surface reaction Ir(CH₂CHCH₂)₃(ads) + O(ads) → Ir(CH₂CHCH₂)₂(CH₂CHCH)(ads) + OH(ads) on Ir(111) bearing 7.4 preadsorbed O per nm², cell cross-section 1.61 nm^2 by r2SCAN+rVV10//rev-vdW-DF2 (remark: the same calculation in rev-vdW-DF2 missed its lab check on clean surfaces' barriers; the barrier may be far too high, as the path may not begin at the reactant's lowest pose) => activation barrier from the separately adsorbed reactants 1.35 eV
iridium(IV) oxide (space group P4₂/mnm), Ag diffusion by exchange with a vacancy, substitutional on the Ir site, paired with an Ir vacancy, chemical potentials limited by the elemental phases or spontaneous vacancy formation, competing compounds neglected by r²SCAN (remark: this method missed its lab check; a structure wasn't relaxed in its final electronic state; diffusion in real samples may be far faster) => activation energy of diffusion with equilibrium vacancies (Ir-rich) 8.45 eV, activation energy of diffusion with equilibrium vacancies (O-rich) 5.59 eV
product complex of the gas-phase ligand exchange SiH3N(CH3)2 + In(CH3)3 → SiH2(CH3)(N(CH3)2) + InH(CH3)2, spin singlet by ωB97X-D3(BJ) => entropy at 298 K and 1 bar relative to the separated reactants -202.5 J/(mol K), N-In distance (additional bond between the two reactants) 2.39 Å, N-In Mayer bond order (additional bond between the two reactants) 0.22, total Hirshfeld charge on the first reactant's atoms 0.09 e
bare α-quartz SiO₂(0001), closed by siloxane bridges, band of the Si-N stretch of N bonded to two C and Si (mixed with the symmetric N-C stretch of CH3 bonded to N; motion of the slab's own bonds; one mode per cell) at the reacting site after the step SiMe3(NMe2) → SiMe3* + NMe2*, supercell cross-section 1.4 nm² by rev-vdW-DF2 (remark: not checked against measurements; the product may have lower forms; less sure, as it couples to atoms that were held) => infrared intensity (per cell, field normal to the surface) 15 km/mol
monoclinic zirconium(IV) oxide, Y–Mg defect pair (Y_Zr–Mg_Zr), charge 0, spin 1/2, about C1 symmetry, nucleus: Mg with 6 O at 1.98 to 2.30 Å, part of the defect, 2.3 Å from the atom with the most spin by r2SCAN on HSE06 geometries => quadrupole coupling eQVzz/h of ²⁵Mg 4.58 MHz, net spin on the atom (in its Voronoi cell) 0.002 electrons
KNbO₃(001) thin-film capacitor (polar tetragonal P4mm phase) with TiN(001) electrodes at zero bias (short circuit), 16 cation planes thick, ending in NbO2 below and KO above, rock-salt TiN strained to fit the film, started as one domain, polarized away from the top interface by RPBE on r2SCAN+rVV10 geometries (remark: the same calculation in HSE06 missed its lab check; the electrode is strained by up to 6.0%; sensitive to the k-mesh; carriers spilled into the film in r2SCAN+rVV10, so barriers and fields reflect a pinned band edge, not the interface) => electron barrier (interface that the polarization points away from) -0.42 eV, electron barrier (interface that the polarization points toward) -0.33 eV, hole barrier (interface that the polarization points away from) 2.06 eV, hole barrier (interface that the polarization points toward) 1.97 eV
wurtzite aluminium nitride, N–Ga defect pair (Nᵢ–Ga_Al), charge +2, spin 1/2, about C1 symmetry, nucleus: Al with 5 N at 1.85 to 2.27 Å, 1.94 Å from the atom with the most spin by DD-PBE0 on HSE06 geometries (remark: the isotropic part lacks core polarization) => isotropic ²⁷Al hyperfine coupling a 4.00 MHz, axial ²⁷Al hyperfine coupling b (A∥ = a + 2b) 3.48 MHz
magnesium monoxide (space group Fm3̄m), vacancy–Li defect pair (V_O–Li_Mg), charge +1, atom: Mg with 5 O at 1.96 to 2.07 Å, 2.3 Å from the defect by PBEsol ΔSCF on r2SCAN geometries (remark: such values missed their lab check, which had only other elements; the frozen core may make Mg's shifts 10 to 20% too large) => core-level Mg 2p binding-energy shift (relative to the perfect crystal) 0.69 eV
ordered Hf₀.₅Zr₀.₅O₂ (space group Pc), vacancy–Sc defect pair (V_O–Sc_Hf), ferroelectric orthorhombic phase with alternating (001) planes of Hf and Zr, q = +1, at the O site neighboring 2 Hf at 2.04–2.13 Å and 1 Zr at 2.17 Å by r²SCAN (remark: such values missed their lab check) => initial-state O 1s binding-energy shift from the perfect crystal (one atom 2.0 Å from the defect's centre) 0.25 eV, initial-state O 1s binding-energy shift from the perfect crystal (one atom 2.2 Å from the defect's centre) 0.06 eV, initial-state O 1s binding-energy shift from the perfect crystal (one atom 2.3 Å from the defect's centre) -0.03 eV, initial-state O 1s binding-energy shift from the perfect crystal (one atom 2.6 Å from the defect's centre) -0.04 eV, initial-state O 1s binding-energy shift from the perfect crystal (one atom 2.7 Å from the defect's centre) 0.37 eV, initial-state O 1s binding-energy shift from the perfect crystal (one atom 2.8 Å from the defect's centre) -0.06 eV
wurtzite gallium mononitride (space group P6₃mc), Ge–Fe defect pair (Ge_Ga–Fe_Ga), charge +1, spin 5/2, about Cs symmetry, nucleus: Fe with 4 N at 1.95 to 2.01 Å, part of the defect and with the most spin by PBEsol on HSE06 geometries => net spin on the atom (in its Voronoi cell) 3.831 electrons
4H-SiC(0001), with one OH on each top Si atom, band of the Si-O stretch of OH bonded to Si (the lower in wavenumber of 2 such; 6 modes per cell) at the reacting site before the step O-H* + Hf(NMe2)4 → O-Hf(NMe2)3* + HNMe2, 1.0 nm² cell by r2SCAN+rVV10 (remark: an idealized termination) => harmonic wavenumber of the band's lowest mode 845 cm-1, harmonic wavenumber of the band's highest mode 866 cm-1
fluorinated monoclinic HfO2(001), with 7.6 bridging F per nm², F atom (bonded to C; F-C 1.31 Å; one of 2 alike) of intact adsorbed hexafluoroacetylacetone (enol), coverage 0.95 per nm² by PBEsol ΔSCF on r2SCAN+rVV10 geometries (remark: not checked against measurements; one of several forms of this termination; the surface is metastable, as it has a lower form; at best metastable, as a reacted form is lower) => core-level F 1s binding-energy shift (relative to F bonded to C in gaseous Hhfac, a mean over 3 such atoms) -0.30 eV
hexagonal La2O3 (space group P-3m1), Co on La's site, charge +1, spin 5/2, about C3v symmetry, nucleus: La with 7 O at 2.32 to 2.72 Å, 3.35 Å from the atom with the most spin, mean of 3 alike by r2SCAN on HSE06 geometries (remark: hardly checked against measurements for such a metal; the isotropic part lacks core polarization) => isotropic ¹³⁹La hyperfine coupling a 8.21 MHz, axial ¹³⁹La hyperfine coupling b (A∥ = a + 2b) 2.28 MHz
reaction WOCl4(g) + 3 SiH(CH3)3(g) → W(s) + 5/2 SiCl(CH3)3(g) + 1/2 SiCl3CH3(g) + CO(g) + 3 H2(g) by rev-vdW-DF2 (remark: this method missed its lab check, putting depositions too far uphill) => electronic reaction energy -0.02 eV, reaction free energy with each gas at 1 bar (200 °C) -2.07 eV, reaction free energy with each gas at 1 bar (300 °C) -2.42 eV, reaction free energy with each gas at 1 bar (400 °C) -2.78 eV
amorphous In-Ga-Zn oxide (In:Ga:Zn = 5:1:6), O atom (bonded to 3 In and 1 Zn; 3.93 Å from the defect) at interstitial H (charge -1; as a hydroxyl; nearest metals Zn at 2.4 Å, Zn at 2.4 Å, In at 2.6 Å, In at 2.7 Å and Ga at 3.1 Å) by HSE06 on r2SCAN geometries (remark: such values missed their lab check; a learned potential made the glass; it may ionize in a larger cell; metals trap two of the electrons, and in HSE06 such forms are almost never as stable as charge +1) => quadrupole coupling C_Q of ¹⁷O -2.08 MHz
polar orthorhombic (Pca21) Hf₀.₇₅Zr₀.₂₅O₂ with Gd on 12.5% of the cation sites and compensating vacancies on 3.12% of the O sites, fully relaxed Hf₂₁Zr₇Gd₄O₆₂ supercell, one special quasi-random structure by LDA (remark: not checked against measurements) => lattice constant a 5.204 Å, lattice constant b 5.033 Å, lattice constant c 5.078 Å